Computed values

| compound | space group | method | remark | mixing energy relative to Ag4SO and Cu4SO in the P-43m structure [meV/atom] |
|---|---|---|---|---|
| rhombohedral Cu3AgSO | R3m | PBE | doubtful: the cell and its end members may not have kept one structure | -25.45 |